Calculated properties

Q: What does GGA-PBEsol give for Ti2PtS3Se3 in P3m1?
A: The DOS near EF (about ±0.2 eV) is 0.220 states/eV per atom.

Q: What does GGA-PBEsol give for Nb4VMo in P-3m1?
A: The DOS near EF (about ±0.2 eV) is 1.301 states/eV per atom, the GH is 33.53 GPa, the Hill-averaged Young's modulus is 95.15 GPa, the elastic constant C11 is 236.8 GPa, the elastic constant C12 is 173.0 GPa and the elastic constant C13 is 181.7 GPa.

Task: estimate the r²SCAN+D3(BJ) result for 1T-VS2 in P-3m1.
Answer: DOS near EF (about ±0.2 eV) 0.329 states/eV per atom, average band velocity magnitude at EF 1.528 10⁵ m/s, spin polarisation of the electronic states near the Fermi level 67.86 % and largest atomic spin magnetic moment 1.089 μB

Q: What does r²SCAN give for Mg5Li in P-62m?
A: The DOS near EF (about ±0.2 eV) is 0.309 states/eV per atom, the isotropically averaged Drude plasma energy is 6.019 eV, the basal-plane Drude plasma energy ħω_p is 5.881 eV, the c-axis Drude plasma frequency is 6.285 eV, the orientation-averaged ρλ product is 13.89 10⁻¹⁶ Ω m² and the ρλ figure of merit for basal-plane transport is 14.46 10⁻¹⁶ Ω m².

Q: What does HSE give for LaAg2Si2 in I4/mmm?
A: The DOS near EF (about ±0.2 eV) is 0.202 states/eV per atom.

Task: estimate the GGA-PBEsol result for MgIrAgIn in F-43m.
Answer: DOS near EF (about ±0.2 eV) 0.398 states/eV per atom, average band velocity magnitude at EF 7.945 10⁵ m/s, GH 31.77 GPa, Hill-averaged Young's modulus 88.15 GPa, elastic constant C11 138.9 GPa and elastic constant C12 125.8 GPa

Task: estimate the HSE result for TiCu2Ga in Fm-3m.
Answer: DOS near EF (about ±0.2 eV) 0.322 states/eV per atom and average band velocity magnitude at EF 6.530 10⁵ m/s

Q: What does DFT-LDA give for Li2AuCu3 in P4/mmm?
A: The DOS near EF (about ±0.2 eV) is 0.301 states/eV per atom.

Task: estimate the HSE result for YScAg2Ge2 in P3m1.
Answer: DOS near EF (about ±0.2 eV) 0.110 states/eV per atom, GH 51.21 GPa, Hill-averaged Young's modulus 129.2 GPa, elastic constant C11 173.0 GPa, elastic constant C12 85.06 GPa and elastic constant C13 44.65 GPa

Q: What does HSE give for W4V2CN in P-3m1?
A: The DOS near EF (about ±0.2 eV) is 0.574 states/eV per atom.

Task: estimate the HSE result for PtIr2Cu3 in P-6m2 (at the lattice parameters of PtNi2Cu3).
Answer: DOS near EF (about ±0.2 eV) 0.567 states/eV per atom

Task: estimate the r²SCAN+SOC result for Sr2MgCu in P4mm (at the lattice parameters of Sr2MgAg).
Answer: DOS near EF (about ±0.2 eV) 0.572 states/eV per atom

Q: What does HSE give for orthorhombic nickel monogermanide in Pnma (uniaxial strain ε = -2% along [001])?
A: The DOS near EF (about ±0.2 eV) is 0.190 states/eV per atom, the elastic strain energy is 2.066 meV/atom and the σ (uniaxial, tension positive) is -2.597 GPa.

Task: estimate the revTPSS result for MgSc3Ru2 in P4/mmm.
Answer: DOS near EF (about ±0.2 eV) 0.606 states/eV per atom

Task: estimate the rSCAN result for SnC6Si in P3m1.
Answer: DOS near EF (about ±0.2 eV) 0.164 states/eV per atom

Q: What does r²SCAN give for TaNbSi2C4 in P3m1 (-4.5% (10-10) biaxial strain, out-of-plane dimension fixed) (remark: doubtful)?
A: The DOS near EF (about ±0.2 eV) is 0.303 states/eV per atom.